First-principles data

Task: estimate the r²SCAN+rVV10 result for Li3Pb2USe6 (C2/m).
Answer: hole band mass in a direction inclined at 8° to [100] 0.27 mₑ, m*_h,b 0.84 mₑ and hole effective mass at 8° from the normal to the ab plane 1.5 mₑ

Task: estimate the r²SCAN+rVV10 result for NaBa2CeS4 (P2/m).
Answer: m*_h,b 39 mₑ

Task: estimate the r²SCAN+rVV10 result for C12H20MnN6O8S2 (C2/m).
Answer: a-axis hole mass m_h,a 5.4 mₑ and m*_h,b 29 mₑ

Q: What does DFT-r2SCAN give for Na2SrCeF8 (I-4m2)?
A: The effective mass of holes in the a–b plane is 4.7 mₑ and the effective mass of holes in the c direction is 3.9 mₑ.

Q: What does DFT-r2SCAN give for TlNb(AsO4)2 (P-3m1)?
A: The effective mass of holes in the a–b plane is 6.1 mₑ and the effective mass of holes in the c direction is 6.4 mₑ.

Task: estimate the DFT-r2SCAN result for Ca3Al2TiO8 (P2_1).
Answer: m*_h,b 0.89 mₑ and a-axis hole mass m_h,a 1.4 mₑ

Q: What does DFT-r2SCAN give for Ga3O3N (Pm)?
A: The m*_h,b is 2.2 mₑ and the hole eff. mass (6° from c) is 18 mₑ.

Task: estimate the r²SCAN+U result for KUO(PO4) (C2/c).
Answer: m*_h,b 27 mₑ and a-axis hole mass m_h,a 48 mₑ

Task: estimate the DFT-r2SCAN result for BaCd2O3 (Pmmn).
Answer: a-axis hole mass m_h,a 0.49 mₑ, effective mass of holes in the c direction 6.6 mₑ and m*_h,b 6.8 mₑ

Q: What does r²SCAN+rVV10 give for SrSb2S4 (Cc)?
A: The hole band mass in a direction inclined at 17° to [100] is 0.76 mₑ, the m*_h,b is 1.2 mₑ and the hole effective mass at 17° from the normal to the ab plane is 1.7 mₑ.

Task: estimate the r²SCAN+rVV10 result for Bi4GeTe6S (P-3m1).
Answer: effective mass of holes in the a–b plane 0.24 mₑ and effective mass of holes in the c direction 0.91 mₑ

Q: What does r²SCAN+rVV10 give for Zn2GeBr6 (C2/c)?
A: The hole effective mass at 28° from the normal to the ab plane is 0.77 mₑ, the hole mass m_h at 8 degrees from [10−1] is 1.9 mₑ and the m*_h,b is 3.1 mₑ.

Task: estimate the DFT-r2SCAN result for TlMnPaO6 (P312).
Answer: effective mass of holes in the a–b plane 7.4 mₑ and effective mass of holes in the c direction 2.5 mₑ

Q: What does r²SCAN+rVV10 give for GdDyCCl2 (P3m1)?
A: The effective mass of holes in the a–b plane is 0.93 mₑ and the effective mass of holes in the c direction is 42 mₑ.

Q: What does r²SCAN+rVV10 give for TlHgPS4 (P2_1/m)?
A: The m*_h,b is 0.56 mₑ, the hole band mass in a direction inclined at 2° to [100] is 5.1 mₑ and the hole effective mass at 2° from the normal to the ab plane is 26 mₑ.

Q: What does DFT-r2SCAN give for LiYb2F7 (Cmm2)?
A: The effective mass of holes in the c direction is 6.1 mₑ.

Q: What does DFT-r2SCAN give for Cs3NaGe4 (Cmcm)?
A: The a-axis hole mass m_h,a is 0.99 mₑ, the m*_h,b is 5.0 mₑ and the effective mass of holes in the c direction is 6.6 mₑ.

Q: What does DFT-r2SCAN give for Li4InRh3O8 (R-3m)?
A: The effective mass of holes in the a–b plane is 2.2 mₑ and the effective mass of holes in the c direction is 4.7 mₑ.

Q: What does r²SCAN+U+rVV10 give for Cs2Mn3Br8 (C2/m)?
A: The effective mass of holes in the c direction is 10 mₑ and the m*_h,b is 16 mₑ.

Q: What does r²SCAN+rVV10 give for Pd2GeO6 (C2/m)?
A: The hole mass m_h at 23 degrees from [101] is 1.5 mₑ, the hole mass m_h at 19 degrees from [10−1] is 5.4 mₑ and the m*_h,b is 6.5 mₑ.

Q: What does r²SCAN+rVV10 give for Cs3Pb2NpS6 (C2/m)?
A: The m*_h,b is 1.3 mₑ, the hole band mass in a direction inclined at 9° to [100] is 2.0 mₑ and the hole effective mass at 9° from the normal to the ab plane is 14 mₑ.

Task: estimate the DFT-r2SCAN result for RbSc5S8 (C2/m).
Answer: hole band mass in a direction inclined at 6° to [100] 0.50 mₑ, m*_h,b 0.63 mₑ and hole effective mass at 6° from the normal to the ab plane 4.4 mₑ

Task: estimate the r²SCAN+rVV10 result for PuI4 (P-1).
Answer: effective mass of holes in the c direction 0.79 mₑ, m_h* (13° from b*) 9.1 mₑ and effective hole mass along a direction tilted 9° from the normal to the b–c plane 16 mₑ

Q: What does r²SCAN+rVV10 give for PbO (Fmm2)?
A: The m*_h,b is 0.50 mₑ, the a-axis hole mass m_h,a is 2.1 mₑ and the effective mass of holes in the c direction is 2.8 mₑ.